Task: estimate the DFT (PBE) result for Fe5CoPtNi in P4/mmm (-0.8% uniaxial strain along [010]).
Answer: net spin moment 1.9 μB/atom

Task: estimate the r2SCAN+D3(BJ) result for In2SeS in Amm2.
Answer: D_calc 5.043 g cm⁻³ and average nearest-neighbor distance ⟨dNN⟩ 2.583 Å

Task: estimate the CHGNet 0.3.0 (machine-learned potential) result for CrFe3O6 in R3.
Answer: mean atomic volume 11 Å³/atom

Task: estimate the SCAN result for AuCd4Rh in I422.
Answer: electronic density of states near the Fermi level (within about 0.2 eV) 0.197 states/eV per atom

Task: estimate the DFT-LDA result for Al2NP in R-3m.
Answer: calculated energy gap 0.0 eV

Task: estimate the DFT-LDA result for a nanosheet of MoS2 (+1% uniaxial strain along a shortest lattice vector, other dimensions held).
Answer: electron affinity (EA) 4.2 eV

Q: What does DFT (PBE) give for a sheet of Mo2SeS3 (+1.2% uniaxial strain along a shortest lattice vector) (remark: doubtful)?
A: The electron affinity (EA) is 4.0 eV.

Q: What does DFT (PBE) give for Cu2Se4TiZn in I-42m?
A: The lowest q = 0 optical phonon frequency ν_opt (minus sign if imaginary) is 43.75 cm⁻¹.